{"formula": "potassium cobalt oxide KCoO2", "sg": "Cmme, #67", "xc": "BLYP", "calculated largest energy gap near the Fermi level [eV]": 0.373, "calculated occupied-unoccupied gap [eV]": 0.373}
{"formula": "PtPBr", "sg": "P3m1, #156", "case": "free-standing 2D crystal, 3-layer", "xc": "PBE+D3(BJ)", "nearest-neighbor distance averaged over all atoms [Å]": 2.483, "height difference Δz between the highest and lowest atoms [Å]": 15.08, "mean interlayer distance [Å]": 6.016}
{"formula": "HfTiZrNbO8", "sg": "P2, #3", "xc": "PBE", "crystal density [g/cm^3]": 5.519, "nearest-neighbor distance averaged over all atoms [Å]": 2.013, "cell length a [Å]": 5.610, "b [Å]": 5.616, "lattice parameter c [Å]": 5.852, "β angle of the conventional unit cell [deg]": 118.5}
{"formula": "chalcopyrite copper gallium selenide", "case": "neutral Ga-on-Cu antisite defect, 32-atom cell, chemical potentials of the pure elements", "xc": "PBE", "remark": "doubtful: it includes the strain energy of another functional's geometry", "E_f [eV]": 1.90}
{"formula": "α-LiMgP", "case": "Se on the P site, substituted fraction x = 1/16", "xc": "r²SCAN", "ΔE_sub [eV]": 0.18}
{"formula": "TaP", "sg": "P-6m2", "xc": "PBEsol", "V/N [A^3/atom]": 15.5}
{"formula": "cobalt platinum silicide CoPtSi2", "sg": "P21, #4", "case": "(001) facet, film thickness 9.6 Å", "xc": "PBE", "density of electronic states g(E) within roughly 0.2 eV on either side of the Fermi level [states/eV per atom]": 0.591}
{"formula": "Fe6PbBi", "sg": "P-6m2", "xc": "PBEsol", "cell length a [Å]": 5.649, "lattice parameter c [Å]": 4.234, "crystal density [g/cm^3]": 10.66, "nearest-neighbor distance averaged over all atoms [Å]": 2.514, "average distance from Pb to its 12 nearest neighbors [Å]": 2.829}
{"formula": "Sn2Pb2SeS3", "sg": "P4/mmm, #123", "xc": "BLYP", "Voigt–Reuss–Hill shear modulus [GPa]": 27.12, "VRH Young's modulus [GPa]": 67.75, "highest Γ-point phonon frequency of the simulation cell [cm^-1]": 113.3, "Hill-averaged Poisson ratio": 0.249, "polycrystalline longitudinal sound velocity [km s⁻¹]": 3.693, "transverse acoustic velocity v_T in polycrystalline form [km s⁻¹]": 2.135}
{"formula": "Mg2PBr", "sg": "P-6m2, #187", "xc": "PBE", "calculated energy gap [eV]": 0.44}
{"formula": "cubic strontium titanium oxide", "sg": "Pm-3m, #221", "case": "neutral Ti vacancy defect, 35-atom cell, chemical potentials of the pure elements", "xc": "PET-OMat-S (machine-learned potential)", "E_f [eV]": 14.55}
{"formula": "rhombohedral chromium(III) bromide", "case": "free-standing 2D crystal, 2-layer", "xc": "HSE06", "largest on-site spin moment [Bohr magnetons]": 2.959}
{"formula": "yttrium scandium indium nitride YScIn2N4", "sg": "R-3m, #166", "case": "(11-20) facet, film thickness 8.3 Å", "xc": "HSEsol", "ionization potential [eV]": 4.34}
{"formula": "Zr3Ti2VC6", "sg": "C2/m", "case": "(010) surface, 14.3 Å film", "xc": "PBE", "nearest-neighbor distance averaged over all atoms [Å]": 2.142, "z_max − z_min of the slab's atomic positions [Å]": 12.71, "shortest interatomic distance [Å]": 1.998}
{"formula": "VNiSi", "sg": "F-43m", "xc": "PBEsol", "density of electronic states g(E) within roughly 0.2 eV on either side of the Fermi level [states/eV per atom]": 1.327, "mean Fermi speed [10⁵ m/s]": 1.432, "electron spin polarization in an energy window around E_F [%]": 78.41, "largest on-site spin moment [Bohr magnetons]": 0.678, "Voigt–Reuss–Hill shear modulus [GPa]": 79.78, "VRH Young's modulus [GPa]": 209.1}
{"formula": "Ag5Al intermetallic", "sg": "P2/m, #10", "xc": "PET-MAD-S 1.6 (machine-learned potential)", "V/N [A^3/atom]": 17.0}